Computed values

[MS1] Ti3Mo13 (space group Amm2, no. 38), V_Mo⁰ (site 1 of 7), 32-atom simulation cell: electronic density of states near the Fermi level (within about 0.4 eV) = 0.725 states/eV per atom
[DFT-PBEsol] TaMo3C2N2 (space group P-6m2, no. 187): compression modulus = 367 GPa
[DFT (r2SCAN)] Li3H3N2 (space group Pm, no. 6), S_N (4-fold site), 1 of 8 replaced: largest on-site spin moment = 0.070 Bohr magnetons
[HISS] In6ReSe7 (space group P1, no. 1), widely separated impurity pair (remark: doubtful: it includes the strain energy of another functional's geometry): pair binding energy (negative = bound) = -0.054 eV
[r²SCAN+D3(BJ)] Sb2Se (space group P-3m1), neutral B interstitial, 36-atom cell: largest displacement of a host atom = 1.020 Å
[DFT-PBEsol] W2C3 (space group Imm2, no. 44): mean atomic volume = 10.6 Å³/atom
[rev-vdW-DF2] PtPdTeSe3 (space group Pc): electronic density of states near the Fermi level (within about 0.4 eV) = 0.322 states/eV per atom
[DFT-PBEsol] Mg4Pt2Ga3 (space group C2/m, no. 12), (1 1 0) face, d_slab = 8.1 Å: electron work function = 3.78 eV
[DFT-PBEsol] TaVO5 (space group P4/n, no. 85), (1 0 0) face, d_slab = 13.6 Å: valence band maximum below the vacuum level = 7.39 eV
[PET-OMat-S (machine-learned potential)] InBiTe2 (space group R-3m, no. 166): formation energy = -0.25 eV atom⁻¹
[vdW-DF3-opt2] Nb2VW (space group P4/mmm) (remark: not the ground state; doubtful): electronic density of states near the Fermi level (within about 0.4 eV) = 1.231 states/eV per atom
[hybrid DFT (HSE06)] BaLa2Pt (space group R-3m, no. 166), (11-20) face, d_slab = 6.3 Å: electronic density of states near the Fermi level (within about 0.2 eV) = 1.509 states/eV per atom
[DFT (LDA)] BaHBr2 (space group P2/m), neutral Ba vacancy (16-fold site), 32-atom cell, from the pure elements (remark: doubtful: it includes the strain energy of another functional's geometry): E_form = 9.31 eV
[DFT (r2SCAN)] IrBiS (space group Pca2_1, no. 29), (1 0 0) face, d_slab = 9.2 Å: surface formation energy = 0.98 J/m²
[hybrid DFT (HSE06)] CaY2Se4 (space group Imma, no. 74), (1 1 0) face, d_slab = 11.6 Å: computed electronic band gap = 2.49 eV
[DFT (LDA)] SrPtGa6 (space group P4/mmm, no. 123): electronic density of states near the Fermi level (within about 0.4 eV) = 0.295 states/eV per atom